Task: estimate the r2SCAN result for a SrSiAs2O8(1 0 0) slab (C2/m, no. 12) (t_film = 7.9 Å).
Answer: mean distance to the nearest neighbour 1.762 Å, distance between the film's outermost nuclei 7.220 Å and shortest distance between two atoms 1.652 Å

Task: estimate the r2SCAN result for a neutral Hg-on-Sn antisite in Cu2HgSnSe3Te (Cm) (32-atom cell).
Answer: density of states within about 0.4 eV of the Fermi level 0.358 states/eV per atom

Task: estimate the HSE12s result for the (10-11) surface of NaMnCl3 (R-3) (5.4 Å film).
Answer: electron affinity 2.04 eV

Task: estimate the WC result for NiBa2F6 (P-3m1, no. 164).
Answer: volume 14.1 Å³/atom

Task: estimate the rMS-RPBEl result for ordered Hf0.5Ti0.5SSe (Pm, no. 6) (remark: doubtful: it includes the strain energy of another functional's geometry).
Answer: energy of formation -1.25 eV/atom

Task: estimate the r2SCAN result for barium orthovanadate (Ba3V2O8) (R-3m, no. 166).
Answer: energy of formation -3.18 eV/atom

Task: estimate the r2SCAN result for a GaInBP3(0 1 0) slab (Cm, no. 8) (t_film = 3.7 Å).
Answer: electron affinity 3.66 eV

Task: estimate the LAK result for Ga5AlP5As (P3m1).
Answer: theoretical widest gap near the Fermi level 1.787 eV and theoretical gap between filled and empty levels 1.787 eV